First-principles data

Ta substituting for Si at the Σ11 (113)[1-10] symmetric tilt grain boundary in fluorite CoSi2, one solute atom per 0.94 nm² | DFT-r2SCAN (remark: not checked against measurements; the host has moments that may be an artifact; the fracture surfaces are metastable) | change in Griffith work of interfacial separation per solute atom (Rice-Wang, negative if embrittling), solute at the energetically preferred site on either fracture surface: -0.08 eV | change in ideal work of separation per area, solute in its most stable free-surface site on either side: -0.01 J/m^2 | ΔE_seg,surf vs substitutional site in bulk CoSi2, most stable site on either fracture surface, negative if bound: -0.67 eV